DFT results

rev-vdW-DF2 run on TaWSi4 in C2/m, Bi substituting for Si (next to 5 Si, 4 Ta and 1 W), 1 in 24 (remark: doubtful: it includes the strain energy of another functional's geometry) finished: substitution energy = 3.7 eV
HSE06 run on NaLa2TlS4 in P2/m finished: theoretical band gap = 2.4 eV
HSE06 run on Sr3Ga8 in C2/m, Si dopant on a Ga site (Si(Ga)) (site 2 of 4), 1 in 24 finished: density of states within about 0.4 eV of the Fermi level = 0.278 states/eV per atom
PBEsol run on AgCuGeSe3 in Cc, (010)-oriented surface, 6.0 Å film (remark: doubtful) finished: work function = 5.2 eV
PET-OMat-S (machine-learned potential) run on TaNbO5 in Cm finished: bulk modulus = 68 GPa
HSE12 run on Al5PAsSb3 in R3m finished: theoretical smallest direct gap = 1.272 eV
HSE06 run on B20 PdAl, Zn dopant on an Al site (Zn(Al)), 1 in 16 (remark: doubtful: it includes the strain energy of another functional's geometry) finished: substitution energy = 1.0 eV
PBEsol run on FrRbCu2Te2 in Cm, Ag substituting for Cu (site 1 of 2), 1 in 12 finished: substitution energy = 0.0 eV